Crystal; Space group; System; Theory; Remark; Result
BSb; P42/mnm, tetragonal; -; DFT-LDA; -; hole effective mass m_h* harmonically averaged over directions 0.285 m₀
In2SeS; P63mc; sheet, 1 layer; DFT-LDA; -; hole effective mass m_h* harmonically averaged over directions 3.659 m₀
NiS2; P21/c; sheet, 2 layers; rVV10; -; hole effective mass m_h* harmonically averaged over directions 2.597 m₀
Zr2CaSrO6; Pmn21, orthorhombic; -; r2SCAN meta-GGA; doubtful; hole effective mass m_h* harmonically averaged over directions 3.743 m₀
ScGeBiTe4; R3m, rhombohedral; -; rev-vdW-DF2; -; hole effective mass m_h* harmonically averaged over directions 0.238 m₀
Sr2MgS2I2; I4/mmm; -; r2SCAN meta-GGA; -; "hole effective mass m_h* harmonically averaged over directions 0.763 m₀; modulus of rigidity (Hill average) 19.82 GPa; modulus of elasticity (Hill average) 50.53 GPa; single-crystal elastic constant C11 77.37 GPa; single-crystal elastic constant C12 30.39 GPa; single-crystal elastic constant C13 19.33 GPa"
NiCl2; P63mc, hexagonal; free-standing 2D crystal, 2L; TASK; doubtful; hole effective mass m_h* harmonically averaged over directions 0.920 m₀
HfTeSe4; P2/m, monoclinic; free-standing 2D crystal, 2L; LAK; -; hole effective mass m_h* harmonically averaged over directions 0.356 m₀
ZnCdMgSe2S; C2, monoclinic; -; HLE17; -; hole effective mass m_h* harmonically averaged over directions 0.569 m₀
Li2Na2KRb3Te4; Fmm2, orthorhombic; -; HSE06 hybrid DFT; doubtful; hole effective mass m_h* harmonically averaged over directions 0.955 m₀
ZnHg2Cd2S5; Cm, monoclinic; -; DFT (PBEsol); -; "hole effective mass m_h* harmonically averaged over directions 0.167 m₀; modulus of rigidity (Hill average) 19.21 GPa; modulus of elasticity (Hill average) 52.37 GPa; Poisson's ratio (Hill) 0.363; longitudinal wave speed c_L in a polycrystal 3.870 km s⁻¹"
La2PbI2; R-3m; -; rVV10; doubtful: the gap is so narrow that the bands may be inverted; hole effective mass m_h* harmonically averaged over directions 0.587 m₀
Pb5SnO8; P-1, triclinic; -; mBJ; doubtful; hole effective mass m_h* harmonically averaged over directions 2.194 m₀
CuS2C2O6F6; P-1, triclinic; -; r2SCAN+D4; -; "hole effective mass m_h* harmonically averaged over directions 3.740 m₀; largest on-site spin moment 0.757 Bohr magnetons"
Zn4SSe2Te; Amm2; -; r2SCAN meta-GGA; -; hole effective mass m_h* harmonically averaged over directions 0.277 m₀
CdCa2I6; P-31m, trigonal; free-standing 2D crystal, 4L; r2SCAN+rVV10; -; hole effective mass m_h* harmonically averaged over directions 3.644 m₀
MgBa2SeO6; Fm-3m, cubic; -; SOGGA; doubtful; hole effective mass m_h* harmonically averaged over directions 1.374 m₀
NaYSSe; R3m; -; r2SCAN+D3(BJ)-ATM; -; hole effective mass m_h* harmonically averaged over directions 0.570 m₀
Sr2SeBr2; R-3m, rhombohedral; -; r2SCAN+D3(BJ); -; hole effective mass m_h* harmonically averaged over directions 0.982 m₀
Sn3HfCd4O12; P-1, triclinic; -; r2SCAN meta-GGA; -; "hole effective mass m_h* harmonically averaged over directions 2.252 m₀; excess enthalpy over a mechanical mixture of Pnma CdSnO3 and Pnma CdHfO3 -2.996 meV atom⁻¹"
In4Bi3LaO12; Pm, monoclinic; -; r2SCAN meta-GGA; doubtful; hole effective mass m_h* harmonically averaged over directions 3.909 m₀
Al2GaSc3P6; C222, orthorhombic; -; HSE06 hybrid DFT; -; hole effective mass m_h* harmonically averaged over directions 0.499 m₀
HgCd3MgTe5; Cm, monoclinic; -; DFT (PBEsol); -; "hole effective mass m_h* harmonically averaged over directions 0.152 m₀; modulus of rigidity (Hill average) 13.49 GPa; modulus of elasticity (Hill average) 36.42 GPa; Poisson's ratio (Hill) 0.350; longitudinal wave speed c_L in a polycrystal 3.163 km s⁻¹"
SiGeO4; C2221; -; r2SCAN meta-GGA; -; "hole effective mass m_h* harmonically averaged over directions 2.592 m₀; excess enthalpy over a mechanical mixture of P212121 SiO2 and P212121 GeO2 13.28 meV atom⁻¹"
TiLiNaTeO6; R3, rhombohedral; -; r2SCAN meta-GGA; -; "hole effective mass m_h* harmonically averaged over directions 3.701 m₀; excess enthalpy over a mechanical mixture of R3 Na2TiTeO6 and R3 Li2TiTeO6 4.695 meV atom⁻¹"
Sc4KCs3Te8; Imm2, orthorhombic; -; r2SCAN meta-GGA; -; "hole effective mass m_h* harmonically averaged over directions 0.378 m₀; excess enthalpy over a mechanical mixture of P63/mmc CsScTe2 and P63/mmc KScTe2 6.122 meV atom⁻¹"
BiAgCs2Cl6; I4/m, tetragonal; -; DFT (PBEsol); doubtful; hole effective mass m_h* harmonically averaged over directions 0.404 m₀
Ruddlesden-Popper Cd2Rb3Cl7; -; -; r2SCAN+D4; doubtful; hole effective mass m_h* harmonically averaged over directions 1.980 m₀
MgS; Cm, monoclinic; -; HSE06 hybrid DFT; -; hole effective mass m_h* harmonically averaged over directions 0.738 m₀
Pt3SnS8; P-3m1, trigonal; -; r2SCAN+D3(BJ)-ATM+SOC; -; "hole effective mass m_h* harmonically averaged over directions 1.275 m₀; excess enthalpy over a mechanical mixture of P-3m1 SnS2 and P-3m1 PtS2 -10.03 meV atom⁻¹"
tetragonal CaTiO3; I4/mcm; -; DFT (PBEsol); doubtful; hole effective mass m_h* harmonically averaged over directions 1.963 m₀
AgAuK2O4; Amm2, orthorhombic; -; HSEsol; doubtful; hole effective mass m_h* harmonically averaged over directions 2.327 m₀